Simulation summary

* Cu2AlInF8 (copper aluminum indium fluoride) [Immm]: SevenNet-l3i5 (machine-learned potential) (remark: doubtful: the cell and its end members may not have kept one structure) energy of mixing from CuInF4 and CuAlF4 in the Cmmm structure -2.609 meV/atom